Simulation summary

Within PBE, rhombohedral NpB₃ in R3̄m is found to have a ΔH_f of -0.11 eV per atom.

tetragonal Rh₅NiZr₂B₂ in I4/mmm was studied in r²SCAN, where its ΔH_f equals -0.69 eV per atom.

orthorhombic Mn₃LiO₃F in Amm2 was studied in r2SCAN+U, where its ΔH_f equals -2.17 eV per atom.

Ti2Ta3N6 in C2/m was studied in r²SCAN, where its ΔH_f equals -1.51 eV per atom.

Within PBE, hexagonal SnTi₄B₄S in P6̄m2 is found to have a ΔH_f of -1.00 eV per atom.

Within r²SCAN, Ba2Yb(BO3)2 in C2/m is found to have a ΔH_f of -3.06 eV per atom.

Within r²SCAN, Cu2AsO4 in I-42m is found to have a ΔH_f of -0.96 eV per atom.

Within r²SCAN, cubic AuScSi in F4̄3m is found to have a ΔH_f of -0.74 eV per atom.